* gaseous AlMe2(dmp), name: (3-dimethylaminopropyl)dimethylaluminium: G0W0@ωB97X-D3(BJ)//ωB97X-D3(BJ) (remark: not checked against measurements) binding energy of occupied level 20 (counted from the highest, with levels of like energy grouped) 24.8 eV, binding energy of occupied level 21 (counted from the highest, with levels of like energy grouped) 29.6 eV
* silicon at the Σ13 (510)[001] symmetric tilt boundary of body-centered cubic W, one segregated atom for every 0.77 nm² of boundary: DFT-r2SCAN (remark: this method missed its lab check) segregation energy from a substitutional site in bulk W (negative if bound) (most stable site) -2.09 eV
* amorphous phase of In-Ga-Zn-O with 2:3:1 cation stoichiometry, O atom (bonded to 2 In, 1 Ga and 1 Zn; 3.54 Å from the defect) at interstitial H (charge +1; as a hydroxyl; nearest metals Ga at 2.3 Å, Zn at 2.5 Å, In at 2.6 Å, Ga at 3.0 Å and In at 3.2 Å): DFT-r2SCAN (remark: such values missed their lab check; a learned potential made the glass) quadrupole coupling C_Q of ¹⁷O -2.34 MHz, field-gradient asymmetry η 0.82
* C2H2 adsorbed on the Al/Rh-terminated (110) surface of RhAl precovered with Al at 15.8 nm⁻², periodic surface cell of 1.01 square nanometres: rev-vdW-DF2 (remark: the surface itself rearranges) work function change on adsorption -0.26 eV, highest harmonic wavenumber of the adsorbate 3020 cm-1
* bare InAs(110) surface, etch step *InBr + Br2(g) → *InBr-Br + Br (on 1 As), where Br is shared with In (Br2 splitting its Br-Br bond; once the site has reacted with 1 Br2), in-plane supercell area: 1.57 nm2: HSE06-D3(BJ)//r²SCAN+rVV10 (remark: not checked against measurements; other bonds change too; the product isn't quite the equation's) reaction energy (from the separated reactants to the product) -2.41 eV
* C_O + H near the interface of amorphous Al2O3 on amorphous InGa3Zn2O8, in the amorphous InGa3Zn2O8, 5.9 Å away from interface 1: HISS (remark: one site in one model; includes a wider rearrangement of the stack; an unsure charge correction; the passivant doesn't stay bonded at the defect; its depth differs with its charge; not checked against measurements) binding energy (positive if bound) relative to a free H atom (Fermi level at the VBM of amorphous InGa3Zn2O8) 5.79 eV, binding energy (positive if bound) relative to a free H atom (Fermi level at mid-gap of amorphous InGa3Zn2O8) 3.88 eV
* amorphous phase of In-Ga-Zn-O with 1:1:2 cation stoichiometry, O atom (bonded to 1 In, 1 Ga and 2 Zn; 3.27 Å from the defect) at interstitial H (charge +1; as a hydroxyl; nearest metals Zn at 2.4 Å, Zn at 2.4 Å, Zn at 2.5 Å, In at 2.7 Å and Zn at 2.8 Å): DFT-r2SCAN (remark: such values missed their lab check; a learned potential made the glass; includes a lasting rearrangement of the glass) quadrupole coupling C_Q of ¹⁷O 3.42 MHz, field-gradient asymmetry η 0.37
* N/Mo(100) at a coverage of 1.3 atoms/nm², recoil ejection of Mo from the surface, Mo pushed directly away from the surface along its normal, 9 Mo-Mo and 1 Mo-N bonds holding it, 0.60 Å beneath the uppermost atom, 0.79 nm² cell at 0 K: PBEsol on r²SCAN geometries (remark: the same calculation in r2SCAN missed its lab check on differences between elements' cohesive energies) frozen-atom removal energy (to take neutral Mo far away with every atom frozen) 8.17 eV
* solid-state Nd(iPr-guan)3, molecular solid, space group: C2/c, formula units per primitive cell: 4: PBE0-D4//rev-vdW-DF2 (remark: the same calculation in rev-vdW-DF2 missed its lab check on differences between like compounds) static sublimation energy (no vibrations) 120.8 kJ/mol, sublimation enthalpy at 298 K (estimated as the static energy minus 2RT) 115.9 kJ/mol, D4 dispersion part of the static sublimation energy 156.9 kJ/mol
* bare Ta(110), Ti atom (in Cl2Ti; bonded to 2 Cl, and to 3 Ta of the surface) of the adsorbed product of the step TiCl3* → TiCl2* + Cl* (earlier: TiCl4 dissociates at its bond to Cl), coverage 0.81 per nm²: r²SCAN on r²SCAN+rVV10 geometries (remark: may be in another magnetic state; the product may have lower forms; may include a change of magnetic state) Bader charge of Ti (with the core hole, counting its charge) 0.66 e, local spin moment of Ti (with the core hole) 2.55 μB, adsorbate's gain of Bader electrons with the core hole (which overstates the charge transfer) 1.22
* gas-phase dissociation MgCp(NCO) → Mg(NCO) + Cp: CCSD(T)//ωB97X-D3(BJ) (remark: not checked against measurements) bond dissociation energy at 0 K 3.69 eV
* N on O's site with added F near the interface of amorphous HfO2 on amorphous In2O3, 5.5 Å into the amorphous In2O3 from interface 1: DFT-r2SCAN (remark: one site in one model; includes a wider rearrangement of the stack; an unsure charge correction; its depth differs with its charge; not checked against measurements) binding energy (positive if bound) relative to interstitial F 5.8 Å into the amorphous In2O3 (Fermi level at the VBM of amorphous In2O3) 1.04 eV, binding energy (positive if bound) relative to interstitial F 5.8 Å into the amorphous In2O3 (Fermi level at mid-gap of amorphous In2O3) 1.04 eV